Calculated properties

* BFeY [P4/nmm]: PBEsol density of states within about 0.2 eV of the Fermi level 0.983 states/eV per atom, spin polarisation near the Fermi level -22.46 %, largest spin moment on one atom 0.797 μB
* Cu₃Pt [Pm3̄m], substitutional Re on the Pt site, 1 of 8 replaced: SG4 (remark: doubtful: it includes the strain energy of another functional's geometry) substitution energy 2.66 eV
* HI₂K [I4/mcm], (100) face, 3.9 Å thin film: r2SCAN ionization potential 6.58 eV
* Ba2CuO3 [Immm], Y substituting for Ba, 25% Y: optB88-vdW density of states within about 0.4 eV of the Fermi level 0.260 states/eV per atom
* Ca₃Cu₂Pt₇ [C2/m]: MS1 density of states within about 0.4 eV of the Fermi level 0.547 states/eV per atom
* CuIn₂Pd₉ [P4/mmm], neutral Cu on the Pd site (site 2 of 4), 24-atom host supercell: LDA density of states within about 0.4 eV of the Fermi level 0.804 states/eV per atom
* Rb₂SSb₂Se₃ [P1], substitutional P on the Se site (site 1 of 3), 1 of 12 replaced: r2SCAN net spin moment of the cell 1 μB, largest spin moment on one atom 0.297 μB
* AgGa₂Sc₂ [P4/mbm], neutral Ga vacancy defect, supercell size: 30 atoms, reference: pure elements: MS0 (remark: doubtful: it includes the strain energy of another functional's geometry) formation energy 1.93 eV
* Au₂SnY₂ [P4₂/mnm], neutral interstitial Au, supercell size: 40 atoms, reference: pure elements: HSE06 (remark: doubtful: it includes the strain energy of another functional's geometry) formation energy 0.24 eV
* Ba₂Cu₂Se₅Th [C2/m], (010) face, 6.3 Å thin film: HSE06 calculated smallest direct gap 1.086 eV
* As₂AuBa₂Cu [P6̄m2], (112̄0) face, 6.6 Å thin film: r2SCAN+D3(BJ)-ATM+SOC (remark: doubtful: it includes the strain energy of another functional's geometry) surface energy 0.86 J/m²
* S₃SeSn₂ [P3m1], substitutional Al on the Sn site (next to 6 S), 1 of 8 replaced: r2SCAN+rVV10 (remark: doubtful) net spin moment of the cell 0.000 μB, largest spin moment on one atom 0.000 μB
* Ti3CrAl2C2 [P3m1], neutral Al vacancy (next to 6 Al, 3 Cr and 3 Ti), 32-atom cell: PBEsol mean outward shift of the defect site's first shell of neighbours 0.008 Å, largest shift of a host atom 0.040 Å
* BaMg₂NO₈P [P3]: vdW-DF3-opt2 (remark: doubtful) hole mass (harmonic mean over directions) 2.958 m_e
* IrRuSe₆Y₈ [Immm]: PET-MAD-S 1.6 (machine-learned potential) volume 24.6 Å³ per atom
* NiB (nickel monoboride) [Cmcm], substitutional Ge on the Ni site, 1 of 12 replaced: LDA (remark: doubtful: it includes the strain energy of another functional's geometry) substitution energy 4.28 eV